Calculated properties

At the r2SCAN+rVV10 level, a short-circuited metal-insulator-metal stack (metal: Al(111), insulator: wurtzite Al0.67Sc0.33N(0001)) (12 cation planes thick, ordered alloy with zigzag chains of the rarer cation, fcc Al strained to fit the film, abrupt single-domain model, at the interface that the polarization points away from) (remark: not checked against measurements; an electrode reconstructed) shows an areal density of N(film)–Al(electrode) contacts of 10.9 per nm², a shortest distance from a film nitrogen atom to an electrode aluminum atom of 1.92 angstrom, an average N(film)–Al(electrode) contact distance of 1.95 angstrom, an areal density of Sc(film)–Al(electrode) contacts of 14.5 per nm², a shortest distance from a film scandium atom to an electrode aluminum atom of 2.97 angstrom and an average Sc(film)–Al(electrode) contact distance of 3.24 angstrom.